With r²SCAN, we obtain for Nb3Fe3N (Fd-3m) (no spin) a theoretical band-gap energy of 0.00 eV.